DFT results

[GGA-PBEsol] Li3TaO4 (space group I-43m): reciprocal of the direction-averaged inverse hole effective mass = 2.081 m₀